DFT results

compound & system & method & remark & result \\
\hline
an O vacancy near the interface of amorphous ZrO2 on amorphous SiO2 & 3.0 Å into the amorphous ZrO2 from interface 2, at a site bonded to 4 Zr & HSE06 & one site in one model; one charge is only metastable; the glass itself may hold the carrier; a lower structure may be missing; this method missed its lab check; includes rebonding & E − E$_{V}$ of amorphous ZrO$_{2}$ for the vertical +1 → +2 transition 3.14 eV; Franck-Condon shift in the final state of the +1 → +2 charge transition 2.11 eV; offset ΔQ of the potential energy minima in the configuration coordinate diagram, +2/+1 11.8 amu^½ Å \\
near-interfacial V_O in an amorphous ZrO$_{2}$/Al$_{2}$O$_{3}$ bilayer, both layers amorphous & at a depth of 0.0 Å in amorphous Al$_{2}$O$_{3}$ from interface 1, with 2 Al and 1 Zr nearest neighbors & HSE06 & one site in one model; the glass itself may hold the carrier; not converged with the cell's size; an unsure charge correction; this method missed its lab check; includes rebonding & E − E$_{V}$ of amorphous ZrO$_{2}$ for the vertical 0 → +1 transition 2.37 eV; Franck-Condon shift in the final state of the 0 → +1 charge transition 2.52 eV; offset ΔQ of the potential energy minima in the configuration coordinate diagram, +1/0 21.1 amu^½ Å \\